DFT results

Within r2SCAN + Landauer transport, N at the Σ9 (111)/(-1-15)[1-10] asymmetric tilt grain boundary in fcc Cu (interstitial solute, 3.01×10¹⁴ atoms/cm²) (remark: this method missed its lab check on pure metals' clean boundaries; a lower structure may exist; may not be converged) is found to have a solute-induced increase in specific grain boundary resistance of 0.242 fΩ m², a specific resistance (resistance × area) of 0.385 fΩ m², an electron reflection coefficient R (mean), (111) side incidence of 29.7 %, an electron reflection coefficient R (mean), (-1-15) side incidence of 30.6 % and a G/A (Landauer) of 0.7837 ×10¹⁵ S/m². A Zn atom (bonded to 3 O and 1 H; to 4 O without the defect; 1.79 Å from the defect) at an O vacancy with one H 2.2 Å away (charge -1; as H on metal; the missing O was bonded to 2 Ga and 1 Zn; the metals nearest to the vacant site are Ga at 1.6 Å, Ga at 1.7 Å, Zn at 2.4 Å, Ga at 3.0 Å and Ga at 3.1 Å) in a-GaZnO (Ga:Zn = 5:1) was studied in DFT-r2SCAN (remark: not checked against measurements; a learned potential made the glass; metals trap two of the electrons; without the cell's charged background, about 0.2 eV higher per unit of positive charge; with the core hole its sign may differ), where its initial-state Zn 1s core-level shift (CLS) from the mean Zn binding energy in the defect-free film equals 0.76 eV and its ΔEB(Zn 1s, initial state) with respect to the same site in the defect-free cell equals 0.49 eV. a shorted capacitor of polar (Pca21) ZrO2 (001) between O-ended IrO2(100) electrodes (8 cation planes thick, rutile IrO2 strained to fit the film, single domain, polarization counted from cubic fluorite, polarized from bottom to top, with one O moved from the film's outermost layer into the electrode at the bottom interface, one per 80 Å², neutral cell, planes counted from the interface that the polarization points away from) was studied in r2SCAN+rVV10 (remark: not checked against measurements; an electrode reconstructed; the film didn't stay uniform, so its phase and any polarization are only the starting ones), where its mean QTAIM charge of the cations in cation plane 1 equals 2.62 e, its mean QTAIM charge of the cations in cation plane 2 equals 2.68 e, its mean QTAIM charge of the cations in cation plane 3 equals 2.68 e, its mean QTAIM charge of the cations in cation plane 4 equals 2.68 e, its mean QTAIM charge of the cations in cation plane 5 equals 2.68 e and its mean QTAIM charge of the cations in cation plane 6 equals 2.68 e. Within r2SCAN ΔSCF on r2SCAN+rVV10 geometries, a Si atom (in C3H7Si; bonded to 3 C, and to 4 Ti of the surface) of reacted SiMe3Cl (split into C3H7Si (on Ti), 2 × H (on Ti) and Cl (on Ti)) on Ti(0001) (clean surface) (0.84 nm⁻² coverage) (remark: its lab check passed, but had no case like this; other products may be lower) is found to have a Si 2p3/2 binding energy (referenced to the Fermi level, calibrated to one measured line) of 99.98 eV. Within HSE06 at r2SCAN's lattice, a pair made of a Ge dopant on an Y site and a N dopant on an O site in cubic yttrium sesquioxide (charge -2, C1 symmetry, local vibrational mode: the only one, mainly a stretch of Ge-N) (remark: its lab check passed, but had no case like this) is found to have a harmonic frequency ω of 709 1/cm. Within LAK on r2SCAN geometries, a Ga atom (with a share of the trapped electrons; neighbours O at 1.89, 1.90 and 1.97 Å; nearest metal Zn at 2.56 Å; 1.52 Å from the defect) at an O vacancy (charge 0; the missing O was bonded to 1 Ga and 2 Zn; nearest metals Ga at 1.5 Å, Zn at 1.8 Å, Zn at 2.1 Å, Ga at 2.8 Å and Ga at 3.3 Å) in a-GaZnO (Ga:Zn = 1:1) (remark: such values missed their lab check; a learned potential made the glass) is found to have a ⁷¹Ga C_Q of 38.2 MHz and a quadrupolar asymmetry of 0.42. the reaction TiCpCl3* → TiCpCl2* + Cl* on Si-terminated C54-TiSi2(111) precovered with 3.7 N(CH3)2 per nm² (lateral cell area: 1.36 nm²) was studied in rev-vdW-DF2 (remark: the layer rearranges into a higher form than its reference, and a lower one may exist), where its Ti-Cl bond length in the transition state (breaking bond) equals 3.83 Å, its magnitude of the imaginary frequency at the transition state in the rigid-slab approximation equals 20 1/cm, its net charge on the adsorbate at the saddle point (Bader partitioning) equals -0.83 e and its ΔZPE‡ (forward) equals -0.02 eV. SnO2 (P42/mnm) with P on 2.08% of the Sn sites (5.7×10²⁰ cm⁻³) (periodic array of neutral dopants, at the undoped r2SCAN lattice) was studied in DFT-r2SCAN (remark: not checked against measurements), where its SOC-induced change in EF − E_CBM (undoped host, rigid-band approximation, same electron concentration) equals -0.001 eV. Within DD-RSH-CAM, a K dopant on a B site in c-boron nitride (remark: not converged with the cell's size) is found to have an emission FWHM at 300 K for electron capture in charge state -1 of 0.75 eV. the sublimation Zr2(hmds)2(NMe2)4Cl2(s) → Zr2(hmds)2(NMe2)4Cl2(g) (C2/c phase, molecular solid, 2 formula units in each primitive cell) was studied in rev-vdW-DF2 (remark: this method missed its lab check on differences between like compounds; this functional's sublimation energies depend on the pseudopotentials), where its ΔE_sub (static, no vibrations) equals 171.7 kJ/mol, its approximate solid-to-gas enthalpy change at 298 K (static energy change − 2RT) equals 166.8 kJ/mol, its static sublimation energy without molecular relaxation equals 181.6 kJ/mol and its molecular relaxation energy (gas-phase minimum minus isolated molecule at its crystal geometry) equals -9.9 kJ/mol. Within harmonic transition-state theory on rev-vdW-DF2, the Langmuir–Hinshelwood step RuCl2(CO)3(a) + Al(a) → RuCl(CO)3(a) + AlCl(a) on the Al/Ru-terminated (110) face of RuAl (remark: this method missed its lab check on barriers) is found to have a base-10 logarithm of the per-site forward rate constant in s⁻¹ at 200 °C and unit coverages of 8.4, a base-10 logarithm of the per-site forward rate constant in s⁻¹ at 300 °C and unit coverages of 9.2, a base-10 logarithm of the per-site forward rate constant in s⁻¹ at 400 °C and unit coverages of 9.8 and a log10 of the reverse rate constant in s⁻¹ at 300 °C, per site at unit coverages of -0.3. Within rev-vdW-DF2, AlH3Cl adsorbed on Al-terminated Ni2Al3(10-11) (remark: this method missed its lab check) is found to have a formation energy (reference species: Al(s), HCl(g), H2(g)) of -2.84 eV.